First-principles data

At the PBEsol on r2SCAN geometries level, the recoil ejection of H from the surface of Ru(0001), with a full layer of H in fcc hollows (kick along the outward normal to the H atom, which has 3 H-Ru bonds to the surface and is outermost, 1.01 nm² cell at 0 K) (remark: the same calculation in r2SCAN missed its lab check on differences between elements' cohesive energies) shows a frozen-geometry removal energy E_rem of neutral H of 3.06 eV.

At the PBEsol on r2SCAN geometries level, the recoil ejection of GeH2 from the surface of HCl-modified H:Si0.5Ge0.5(100)-(2×1) (1.6 added HCl/nm², originally one H per dimer atom) (kick along the outward normal to the group GeH2 as a whole, which has 1 Ge-Ge and 1 Ge-Si bonds to the surface and whose Ge lies 1.82 Å below the highest atom, 1.22 nm² cell at 0 K) (remark: not checked against measurements) shows a frozen-geometry removal energy E_rem of neutral GeH2 of 4.39 eV.

At the RPBE on r2SCAN geometries level, the recoil ejection of F from the surface of initially bare TiN(100), then modified (N replaced by 3 F: 1.4 per nm²) (kick along the outward normal to the F atom, which has 1 F-Ti bond to the surface and is outermost, 0.71 nm² cell at 0 K) (remark: not checked against measurements) shows a frozen-geometry removal energy E_rem of neutral F of 5.73 eV.

At the r2SCAN+rVV10 on r2SCAN geometries level, the recoil ejection of Br from the surface of initially clean Cu(111) with 6.1 Br atoms added per nm² (outermost Br atom with 3 Br-Cu bonds to the surface, recoil along the outward surface normal, 0.66 nm² cell, 0 K) (remark: the same calculation in r2SCAN missed its lab check on differences between elements' cohesive energies) shows a frozen-geometry removal energy E_rem of neutral Br of 3.48 eV.

At the r2SCAN+rVV10 on r2SCAN geometries level, the recoil ejection of H from the surface of (10-10) surface of β-Si3N4 bearing 4.5 NH2 and 4.5 NH per nm² (PKA: outermost H with 1 H–N bond to the surface, direction: outward normal, cell: 1.32 nm², temperature: 0 K) (remark: not checked against measurements) shows a frozen-geometry removal energy E_rem of neutral H of 4.82 eV.

According to r2SCAN+rVV10 on r2SCAN geometries, the recoil ejection of GeH from the surface of (110) face of germanium with one hydrogen atom bonded to each outermost atom (whole GeH group kicked along the outward surface normal, 3 Ge–Ge bonds to the surface, group's Ge atom 1.26 Å below the topmost atom, 1.36 nm² cell, 0 K) (remark: the same calculation in r2SCAN missed its lab check on differences between elements' cohesive energies) has a frozen-geometry removal energy E_rem of neutral GeH of 6.26 eV.

At the HSE06 on r2SCAN geometries level, the recoil ejection of Cl from the surface of initially bare monoclinic HfO2(-111), then modified (O replaced by 2 Cl: 0.8 per nm²) (kick along the outward normal to the Cl atom, which has 2 Cl-Hf bonds to the surface and lies 0.20 Å below the highest atom, 1.31 nm² cell at 0 K) (remark: not checked against measurements) shows a frozen-geometry removal energy E_rem of neutral Cl of 5.59 eV.

According to PBEsol on r2SCAN geometries, the recoil ejection of F from the surface of F-modified H-Si(111) (originally one H on each top Si, 7.8 F/nm² in place of H) (PKA: outermost F with 1 F–Si bond to the surface, direction: outward normal, cell: 1.15 nm², temperature: 0 K) (remark: the same calculation in r2SCAN missed its lab check on differences between elements' cohesive energies) has a frozen-geometry removal energy E_rem of neutral F of 6.10 eV.

According to HSE06 on r2SCAN geometries, the recoil ejection of OH from the surface of hydroxylated monoclinic ZrO2(-111), with 4.5 bridging OH per nm² (whole OH group kicked along the outward surface normal, 2 O–Zr bonds to the surface, group's O atom 0.39 Å below the topmost atom, 1.33 nm² cell, 0 K) (remark: not checked against measurements) has a frozen-geometry removal energy E_rem of neutral OH of 5.50 eV.

At the r²SCAN level, the recoil ejection of SiF from the surface of F/SiO2(101) (α-cristobalite, F coverage 4.9 nm⁻²) (whole SiF group kicked along the outward surface normal, 3 Si–O bonds to the surface, group's Si atom 1.45 Å below the topmost atom, 1.63 nm² cell, 0 K) (remark: not checked against measurements) shows a frozen-geometry removal energy E_rem of neutral SiF of 16.16 eV.

At the r²SCAN level, the recoil ejection of CH from the surface of 4H-SiC(000-1), with one H on each top C atom (whole CH group kicked along the outward surface normal, 3 C–Si bonds to the surface, group's C atom 1.10 Å below the topmost atom, 0.98 nm² cell, 0 K) (remark: not checked against measurements) shows a frozen-geometry removal energy E_rem of neutral CH of 10.53 eV.

According to PBEsol on r2SCAN geometries, the recoil ejection of F from the surface of fluorinated α-Al2O3(0001), with 5.1 terminal F and 5.1 bridging F per nm² (kick along the outward normal to the F atom, which has 1 F-Al bond to the surface and is outermost, 1.37 nm² cell at 0 K) (remark: not checked against measurements) has a frozen-geometry removal energy E_rem of neutral F of 7.23 eV.

According to r²SCAN, the recoil ejection of Al from the surface of bare Al(111) surface (kick 25° from the outward normal at a random open azimuth to the Al atom, which has 9 Al-Al bonds to the surface and is outermost, 0.83 nm² cell at 0 K) (remark: this method missed its lab check on differences between elements' cohesive energies) has a frozen-geometry removal energy E_rem of neutral Al of 4.20 eV.

According to PBEsol on r2SCAN geometries, the recoil ejection of H from the surface of initially clean W(110) with 4.7 H atoms added per nm² (outermost H atom with 3 H-W bonds to the surface, recoil along the outward surface normal, 0.85 nm² cell, 0 K) (remark: the same calculation in r2SCAN missed its lab check on differences between elements' cohesive energies) has a frozen-geometry removal energy E_rem of neutral H of 3.24 eV.

According to PBEsol on r2SCAN geometries, the recoil ejection of O from the surface of MgO(100) surface without adsorbates (kick 25° from the outward normal at a random open azimuth to the O atom, which has 5 O-Mg bonds to the surface and is outermost, 1.41 nm² cell at 0 K) (remark: not checked against measurements) has a frozen-geometry removal energy E_rem of neutral O of 9.54 eV.